Calculations on an O atom (bonded to 3 In; 3.35 Å from the defect) at interstitial H (charge -1; as a hydroxyl; nearest metals Zn at 2.5 Å, In at 2.7 Å, In at 2.7 Å, Ga at 2.9 Å and Ga at 3.6 Å) in amorphous InGaZnO4 of low density (4.75 g/cm³) with r²SCAN (remark: such values missed their lab check; a learned potential made the glass; it may ionize in a larger cell; metals trap two of the electrons, and in HSE06 such forms are almost never as stable as charge +1) yield a NQCC C_Q for ¹⁷O of 5.68 MHz and a quadrupole asymmetry parameter η of 0.26.

Calculations on a Si atom (bonded to 2 N and 2 C) of intact adsorbed SiMe2(NMe2)2 on bare AlN (101̄0) substrate (at a coverage of 1.08/nm²) with r2SCAN on r2SCAN+rVV10 geometries (remark: at best metastable, as a reacted form is lower) yield a net Bader charge of the silicon atom in the ground state of 2.88 e, a final-state partial charge on Si from Bader analysis, including the charge of the core hole of 2.19 e and a Bader electrons gained by the adsorbate upon core-hole creation (overestimates the charge transfer) of 0.15.

Calculations on the surface reaction CH₃NC(CH₃)NC* + O* ⟶ CH₂NC(CH₃)NC* + OH* on the Ni(111) slab with rev-vdW-DF2 (remark: this method missed its lab check) yield an ETS − EIS, with the reactants adsorbed separately as the initial state of 1.21 eV.

Calculations on the gas-phase ion-pair formation e⁻ + Mo(iPrCp) → Mo⁺ + iPrCp⁻ + e⁻ with B2GP-PLYP-D3(BJ)//ωB97X-D3(BJ) (remark: not checked against measurements) yield a minimum energy thermochemically required for the reaction at 0 K of 7.64 eV.

Calculations on F on O's site next to interstitial H in theta-Al2O3 (space group C2/m) (in its lowest form at each charge) with HSE06 (remark: not checked against measurements) yield a change in defect formation energy at -1.5% volumetric strain under hydrostatic deformation, charge state -2, Fermi level at the VBM of 204 meV, an E_form(ε_biax = -2%) − E_form(ε_biax = 0), (001) plane, q = -2, EF = EV of 383 meV, a change in defect formation energy at -1% strain under uniaxial stress along [100], charge state -2, Fermi level at the VBM of 66 meV and a change in defect formation energy at +1% strain under uniaxial stress along [100], charge state -2, Fermi level at the VBM of -61 meV.

Calculations on the etch step (*O)Si(OH)3 + H2O(g) → *OH + Si(OH)4(g) (H2O breaking the last Si-O back bond, with a neighbouring group of the surface as the proton's relay; once the site has reacted with 2 H2O) on amorphous SiO₂ slab terminated with OH at an areal density of 4.1 nm⁻² (Si site with initial Si-O bond lengths of 1.62, 1.63, 1.63 and 1.63 Å, cleavage of the 1.63 Å bond, 1.45 nm² surface cell) with rev-vdW-DF2//r2SCAN+rVV10 (remark: r2SCAN+rVV10 missed its lab check on barriers; one patch of a glass that a learned potential made; one site of one small amorphous model; the surface is metastable, as it has a lower form) yield a barrier height ΔE‡ above the adsorbed pre-reaction complex of 1.56 eV, a transition-state energy relative to the separated reactants of 0.86 eV and a backward barrier from the surface-bound products of 1.03 eV.

Calculations on CHNC(CH3)NC adsorbed on Rh(111) with optB88-vdW//rev-vdW-DF2 (remark: the same calculation in rev-vdW-DF2 missed its lab check) yield a reaction energy to form it from the gases CH₄, NH₃ and H₂ of 4.46 eV.

With r²SCAN, we obtain for the vacancy-vacancy pair (V(N)–V(Si)) in beta-trisilicon tetranitride (-3 charge state, on the 3-fold coordinated N site (N–Si = 1.73 Å)) (remark: the vacancy's electrons may be shared out unevenly) a 2-atom average of the N net atomic charge (Bader) at 3.1 Å from the defect center of -2.31 e, a 2-atom average of the Si net atomic charge (Bader) at 3.3 Å from the defect center of 3.07 e, a 2-atom average of the N net atomic charge (Bader) at 3.4 Å from the defect center of -2.31 e, a 2-atom average of the Si net atomic charge (Bader) at 3.6 Å from the defect center of 3.07 e and a net Bader charge of one nitrogen atom located 3.6 Å from the centre of the defect of -2.31 e.